Calculated properties

[LDA] InMgCa3 in No. 63, (001)-oriented surface, slab thickness = 10.9 Å (remark: doubtful: it includes the strain energy of another functional's geometry): surface energy γ = 0.69 J/m2
[r²SCAN] YbAu2 in I4/mmm, (110) surface, 5.2 Å film: surface energy γ = 0.78 J/m2
[GGA-PBEsol] Al4CoRh2Ir in No. 166, (10-10)-oriented surface, slab thickness = 4.8 Å (remark: doubtful: this method may have relaxed the cell to another structure than the given one): surface energy γ = 2.55 J/m2
[r²SCAN] UBN in No. 63, (100)-oriented surface, slab thickness = 5.3 Å: surface energy γ = 2.65 J/m2
[optB86b-vdW] InCaBr3 in No. 63, (010)-oriented surface, slab thickness = 13.8 Å (remark: doubtful: it includes the strain energy of another functional's geometry): surface energy γ = 0.21 J/m2
[r2SCAN+SOC] Be2Hf in P6/mmm, (11-20) surface, 3.8 Å film (remark: doubtful: it includes the strain energy of another functional's geometry): surface energy γ = 2.55 J/m2
[LDA] Pd2MgSr in No. 166, (11-20)-oriented surface, slab thickness = 13.5 Å (remark: doubtful: it includes the strain energy of another functional's geometry): surface energy γ = 1.15 J/m2
[HSE] In2PdCa in No. 63, (001)-oriented surface, slab thickness = 11.6 Å (remark: doubtful: it includes the strain energy of another functional's geometry): surface energy γ = 1.11 J/m2
[HSE] MgSc2Se in R-3m, (11-20) surface, 7.2 Å film (remark: doubtful: it includes the strain energy of another functional's geometry): surface energy γ = 0.96 J/m2
[r²SCAN] BiHgBaRb in No. 216, (110)-oriented surface, slab thickness = 5.9 Å: surface energy γ = 0.26 J/m2
[r²SCAN] Pd2B in No. 58, (110)-oriented surface, slab thickness = 3.5 Å: surface energy γ = 1.45 J/m2
[GGA-PBEsol] CuFrO in No. 63, (100)-oriented surface, slab thickness = 15.2 Å: surface energy γ = 0.21 J/m2
[GGA-PBEsol] AlRu2Ta3 in No. 123, (110)-oriented surface, slab thickness = 8.4 Å: surface energy γ = 2.33 J/m2
[r²SCAN] InTi4SbN2 in No. 187, (11-20)-oriented surface, slab thickness = 4.7 Å: surface energy γ = 1.52 J/m2
[MACE-MPA-0 (machine-learned potential)] GaNi2Zr2Sb in No. 122, (110)-oriented surface, slab thickness = 10.5 Å: surface energy γ = 1.52 J/m2
[PET-OMat-S (machine-learned potential)] PdSrSb in No. 187, (11-20)-oriented surface, slab thickness = 4.5 Å: surface energy γ = 0.68 J/m2
[HSE] CaSr5O6 in No. 12, (010)-oriented surface, slab thickness = 5.4 Å: surface energy γ = 1.36 J/m2
[HSE] NiMoB2 in No. 11, (010)-oriented surface, slab thickness = 9.1 Å (remark: doubtful: it includes the strain energy of another functional's geometry): surface energy γ = 3.35 J/m2
[CHGNet 0.3.0 (machine-learned potential)] hcp aluminum, (10-11)-oriented surface, slab thickness = 10.9 Å: surface energy γ = 0.44 J/m2; vs experimental value: Al (phase not stated): mean surface energy = 1.08 J/m² (at melting point)
[BEEF-vdW] AlGaSrSe4 in No. 125, (101)-oriented surface, slab thickness = 12.0 Å (remark: doubtful: it includes the strain energy of another functional's geometry): surface energy γ = 0.57 J/m2
[r²SCAN] Mn3Ge in No. 194, (10-11)-oriented surface, slab thickness = 15.0 Å (remark: doubtful): surface energy γ = 1.43 J/m2
[MACE-MPA-0 (machine-learned potential)] Rh3NiGa2 in P-3m1, (11-20) surface, 4.2 Å film: surface energy γ = 1.59 J/m2
[HSE] Cu6La2Sr in No. 191, (10-10)-oriented surface, slab thickness = 6.4 Å (remark: doubtful: it includes the strain energy of another functional's geometry): surface energy γ = 1.06 J/m2
[PET-MAD-S 1.6 (machine-learned potential)] AlLa2Mg in No. 123, (110)-oriented surface, slab thickness = 5.3 Å: surface energy γ = 0.88 J/m2